Computed values

With r2SCAN+D3(BJ)-ATM, we obtain for a neutral I antisite on the Cu site (ICu) in a sheet of CuI (36-atom cell) (remark: doubtful: a label or description may not fit the structure that was computed) a work function of 5.07 eV. With r2SCAN, we obtain for triclinic AgAu5In4Sb4 (P-1) a volume of 24.1 Å³ per atom. With r2SCAN+D3(BJ), we obtain for a sheet of Sn2O3 (C2/m) (1 layer) a cleavage energy of 0.34 J/m². With HSEsol, we obtain for monoclinic AgAu7CuSn2 (Cm) (remark: doubtful: the cell and its end members may not have kept one structure) an energy of mixing from Au8CuSn2 and Ag8CuSn2 in the C2/m structure of -10.89 meV/atom. With r2SCAN+D3(BJ)-ATM, we obtain for the neutral Ru vacancy (Vac_Ru) in tetragonal V2Ru (I4/mmm) (27-atom cell, Ru-rich) a formation energy of 3.41 eV. With r2SCAN, we obtain for the (010) surface of Ni2Cu (C2/c) (8.6 Å film) (remark: doubtful) a work function of 4.83 eV. With HSE06, we obtain for the (11-20) surface plane of trigonal YSc2S3 (P-3m1) (5.6 Å film) a density of states within about 0.2 eV of the Fermi level of 0.399 states/eV per atom. With HSE06, we obtain for the neutral Ti vacancy (VTi) in cubic Ti3TaN (Pm-3m) (40-atom cell) a density of states within about 0.4 eV of the Fermi level of 0.538 states/eV per atom. With r2SCAN, we obtain for a N-for-C substitution (NC) in rhombohedral MgTi2C (R-3m) (1 in 7) a lattice constant a of 3.082 Å, a lattice constant c of 22.22 Å, a mean distance from the doped site to its 6 nearest neighbours of 2.088 Å and a change in volume per atom of -0.765 %. Calculations on the (100) surface plane of tetragonal MgMnCu2S4 (I-42m) (10.6 Å film) with HSE06 yield a largest spin moment on one atom of 4.270 μB. Calculations on tetragonal Ta4Pt5Zn (P4/mmm) with HSE06 yield a density of states within about 0.2 eV of the Fermi level of 0.332 states/eV per atom. Calculations on monoclinic Bi3PS3 (P21/m) with PBEsol yield a calculated widest gap near the Fermi level of 0.240 eV and a calculated gap between filled and empty levels of 0.240 eV. With PET-OMat-S (machine-learned potential), we obtain for triclinic Ag4AlGa3Te8 (P1) a formation energy of -0.26 eV per atom. With r2SCAN, we obtain for a Ni-for-Cu substitution (NiCu) (site 1 of 2) in kesterite BeCu2SnSe4 (1 in 8) a net spin moment of the cell of 1 μB and a largest spin moment on one atom of 0.834 μB. With r2SCAN, we obtain for the (11-20) surface plane of trigonal CdHgSSe (P3m1) (6.4 Å film) a calculated band gap of 1.82 eV. With PBEsol, we obtain for the (11-20) surface plane of hexagonal Sr3NBi (P63/mmc) (7.2 Å film) a work function of 2.66 eV. With r2SCAN, we obtain for a P-for-Te substitution (PTe) in orthorhombic InTeS (Cmcm) (1 in 12) a lattice constant a of 3.999 Å, a lattice constant b of 14.29 Å, a lattice constant c of 5.531 Å, a mean distance from the doped site to its 4 nearest neighbours of 2.640 Å and a change in volume per atom of -1.493 %. Calculations on a neutral Li interstitial defect (Li_i) in monoclinic HfWTi2O8 (C2/m) (36-atom cell, from the pure elements) with HSE06 (remark: doubtful: it includes the strain energy of another functional's geometry) yield a formation energy of -0.72 eV. With r2SCAN+rVV10, we obtain for Po6Bi4As2Se3 (C2/m) (remark: doubtful: it includes the strain energy of another functional's geometry) an energy of mixing from Po2As2Se and Po2Bi2Se in the R-3m structure of 10.17 meV/atom. With PBEsol, we obtain for a Fe-for-Ni substitution (FeNi) (site 2 of 3) in trigonal Co3Pd2Ni3 (P3m1) (8.33% Fe) a lattice constant a of 2.567 Å, a lattice constant c of 16.35 Å, a mean distance from the doped site to its 12 nearest neighbours of 2.547 Å and a change in volume per atom of 0.167 %. With HSE06, we obtain for the (100) surface plane of tetragonal V8N (P42/mnm) (17.2 Å film) a density of states within about 0.2 eV of the Fermi level of 0.691 states/eV per atom. With MVS, we obtain for the (010) surface plane of monoclinic K2PbSSe (P21/m) (10.8 Å film) an electron affinity of 2.16 eV. Calculations on a Ni-for-Cr substitution (NiCr) (site 1 of 3) in trigonal Cr3HfTi2N6 (P3m1) (1 in 12) with PBEsol (remark: doubtful: two programs disagree under PBEsol) yield a substitution energy of 2.19 eV. With OFR2, we obtain for rhombohedral InBiO2 (R-3m) a density of states within about 0.2 eV of the Fermi level of 0.146 states/eV per atom. With PET-MAD-S 1.6 (machine-learned potential), we obtain for a Rh-for-Nb substitution (RhNb) in A15 Nb3Al (Pm-3n) (1 in 24) a substitution energy of -0.85 eV. Calculations on a neutral Cu interstitial in Sn2Si5CGe6 (P1) (28-atom cell) with M11 (remark: doubtful) yield a net spin moment of the cell of 0.500 μB and a largest spin moment on one atom of 0.158 μB. With PBEsol, we obtain for monoclinic Mg3Zn2CdS3Se3 (Cm) a volume of 23.4 Å³ per atom. Calculations on a (110) slab of Fe5WSi4 (about 8 Å thick (on the ordered crystal's own axes), with Co for the outermost Fe) with BEEF-vdW yield a density of states within about 0.2 eV of the Fermi level of 0.607 states/eV per atom. With EV93, we obtain for a La-for-Sr substitution (LaSr) in tetragonal ordered Sr0.5Ca0.5Bi3 (P4/mmm) (1 in 4) (remark: doubtful) a density of states within about 0.4 eV of the Fermi level of 0.559 states/eV per atom. Calculations on the (010) surface plane of orthorhombic Hf2Nb2CN2 (Imm2) (11.1 Å film) with vdW-DF3-opt1 yield a density of states within about 0.2 eV of the Fermi level of 0.415 states/eV per atom. With HSE06, we obtain for the (110) surface plane of tetragonal ZrRhAu (I4mm) (12.1 Å film) a calculated band gap of 0.00 eV. With SCAN+rVV10, we obtain for the neutral Mo vacancy (VMo) (site 2 of 4) in monoclinic W5Mo7 (P2/m) (24-atom cell) a density of states within about 0.4 eV of the Fermi level of 0.534 states/eV per atom.